First-principles data

| crystal | space group | system | theory | remark | result |
|---|---|---|---|---|---|
| HfTaSSe₃ | - | 2D sheet, -1.6% biaxial strain in its plane | PBEsol | doubtful | vacuum work function 4.97 eV |
| ordered In₀.₅Ga₀.₅S₀.₃₇₅Se₀.₆₂₅ | P3m1 | +4.5% shear strain between [1-100] and [0001] | HSE06@PBE | - | computed direct band gap 1.215 eV |